First-principles data

H-covered diamond(001)-2×1, neutral Al atom on C's site, 1.01 nm² cell / r2SCAN+rVV10 / net atomic charge of Al from Bader analysis, second layer: 2.36 e / Bader charge of the Al atom (in the third atomic layer (between the dimer rows)): 2.41 e / Bader charge of the Al atom (in the fourth atomic layer (between the dimer rows)): 2.41 e / Bader charge of the Al atom (in the fourth atomic layer (under a dimer row)): 2.41 e / Bader charge of the Al atom in the sixth atomic layer: 2.41 e / Bader charge of the Al atom (in the ninth atomic layer): 2.41 e